Computed values

Q: What does MACE-MPA-0 (machine-learned potential) give for tetragonal Ba₃Sc₂Cu₂O₅S₂ (I4/mmm)?
A: The shear modulus (Hill average) is 41.36 GPa, the Young's modulus (Hill average) is 106.2 GPa, the elastic constant C11 is 147.3 GPa, the elastic constant C12 is 84.41 GPa, the elastic constant C13 is 53.27 GPa and the elastic constant C33 is 93.67 GPa.